| Formula | Symmetry | Theory | Electron MFP at 300 K from r²SCAN [nm] |
|---|---|---|---|
| BaAg2Zn3 | Cmcm | phonons alone in r2SCAN, at 300 K | 4.9 |